Calculated properties

Calculations on the (001) surface of EuPtGe (P213) (6.5 Å film) with DFT-PBEsol yield a total magnetic moment per atom of 2.30 μB per atom.
With BEEF-vdW, we obtain for the neutral fluorine interstitial in In$_2$MnO$_6$Sn (R$\bar{3}$, No. 148) (30-atom cell) (remark: not the ground state) an average DOS within approximately ±0.4 eV of the Fermi level of 0.104 states/eV per atom, a spin polarization P close to the Fermi level of 96.62 %, a total spin magnetic moment of the cell of 13.97 μ_B and a maximum local spin moment of 4.492 μ_B.
Calculations on Mg substituting for Ti in tetragonal SrTiO3 (I4/mcm) (1 in 8) with DFT (LDA) (remark: doubtful: it includes the strain energy of another functional's geometry) yield a substitutional energy of 6.14 eV.
With BEEF-vdW, we obtain for the (100) face of Sc$_4$Se$_3$Si (I4/mmm, No. 139) (13.5 Å film) (remark: doubtful: it includes the strain energy of another functional's geometry) a specific surface energy of 0.60 J m-2.